## NbTaAg2O6 (space group Amm2, #38)
revPBE results
ΔH_f: -1.83 eV per atom

## FeCrB8 (space group P2/m, #10), [100] axis strained uniaxially by +3%
DFT-PBEsol results
atomic volume: 7.3 Å³/atom

## Ta3W2C5 (space group I4/mmm), +1.6% biaxial strain in the (001) plane
PET-OMAD-S (machine-learned potential) results
energy relative to the unstrained structure: 11.55 meV per atom
mean in-plane stress (negative in compression): 10.48 GPa

## Zn4S3Se (space group P3m1, #156), +1% biaxial strain parallel to (0001)
DFT-PBE results
CBM effective mass: 0.15 m₀

## MnInO3 (space group P63/mmc, #194), AFM, alternating (0001) planes
DFT-PBEsol results
density: 6.309 g cm⁻³
⟨d_NN⟩: 1.972 angstrom

## Al2PSb (space group P3m1), on the lattice of Ga2PSb
DFT-r2SCAN results
calculated electronic band gap: 0.75 eV

## Ti2HfBa3O9 (space group Pmm2, #25), (100) biaxial strain, ε_∥ = +2.4%, ε_⊥ = 0
DFT-PBE results
remark: doubtful
CBM effective mass: 0.88 m₀

## FeSnGe (space group Ima2, #46), NSP calculation
PBE+D2 results
remark: doubtful
density of states N(E) averaged over approximately E_F ± 0.4 eV: 1.019 states/eV per atom